compound	case	theory	remark	XPS chemical shift of Al 2p3/2 from the substrate component [eV]
Al2O3 (amorphous, 7.2 surface F per nm²)	surface Al atom (bonded to F and 4 O, and to S of the adsorbate; 1.8 Å below the adsorbate-free surface's top heavy atom) beside intact adsorbed H2S, at a coverage of 0.90/nm²	PBEsol ΔSCF on r²SCAN+rVV10 geometries	its lab check passed, but had no case like this; one small patch, and a learned potential made the glass; the surface is metastable, as it has a lower form; a bond of the surface opens	0.50